First-principles data

With DFT-PBE, we obtain for the (100) surface of Cu3Sn (Pmmn) (4.3 Å film) a surface energy per unit area of 0.85 J m⁻². Calculations on the (010) surface of TiAl2 (Cmmm) (12.2 Å film) with EAM (force field) yield a surface energy per unit area of 1.09 J m⁻². With PET-OMat-S (machine-learned potential), we obtain for vacancy-ordered double perovskite rubidium hexabromostannate(111) (Fm-3m, No. 225) (film thickness 6.1 Å) a surface energy per unit area of 0.03 J m⁻². Calculations on bcc tungsten(110) (film thickness 9.0 Å) with spline MEAM (force field) yield a surface energy per unit area of 2.92 J m⁻². Measurements on W (Im-3m) find a mean surface energy of 2.9 J/m² (crystal-vapour).